ordered Rb₀.₅K₀.₅PF₄ [C2] by r2SCAN+D3(BJ) (remark: doubtful: it includes the strain energy of another functional's geometry) -> formation enthalpy -2.68 eV per atom